Simulation summary

Compound & System & Theory & Remark & Orders of magnitude by which uptake on W(110) is faster than on Si$_3$N$_4$ at 150 °C & Orders of magnitude by which uptake on W(110) is faster than on Si$_3$N$_4$ at 250 °C \\
\hline
bare W(110) versus amorphous Si$_3$N$_4$ with 4.3 NH$_2$ and 4.3 NH per nm² & initial uptake of Mo(CO)6 after the inhibitor acetylacetone (enol) (100 Pa; a full layer wherever it stays), P$_{prec}$ = 10 Pa & transition-state theory on r2SCAN+rVV10 (no better than guessing on published processes) & this method missed its lab check on sticking probabilities; first steps on ideal surfaces, not a film's selectivity; one patch of a glass that a learned potential made; the slab has a lower form; this approach missed its lab check on selectivity; uptake on W(110) is rough & -10.2 & -8.9 \\